Simulation summary

B3LYP-D4/C-PCM gives transition state 2 of the aqueous-phase Y(OH)F(H$_2$O)-OY(OH)$_2$(H$_2$O) + H$_3$PO$_4$ reaction (Y–O scission, cluster model of Y$_2$O$_3$) (3 further explicit waters, etchant at 1 mol/L, a path on which the metal first binds the new group; at this point: Y-O forms) an angle between the forming bond and the leaving-group bond of 83 deg.